DFT results

a-SiO2 slab with 4.1 surface OH per nm², reaction Mo(CO)6 → Mo(CO)5* + CO at a full inhibitor layer of (dimethylamino)trimethylsilane (bound by SiMe3(NMe2) + H* → SiC3H9* + C2H7N; 2.8 per nm²), 1.45 nm² cell | ωB97M-V//r2SCAN+rVV10 (remark: not checked against measurements; one patch of a glass that a learned potential made; the slab has a lower form) | transition-state energy referenced to the reactants at infinite separation 1.33 eV | activation barrier from the adsorbed state 1.93 eV | change in transition-state energy due to the inhibitor (inhibited − uninhibited, most favorable site on each) 1.12 eV | reaction energy before product desorption, relative to the separated reactants 0.72 eV | ΔEr for non-interacting reactants going to non-interacting products 0.73 eV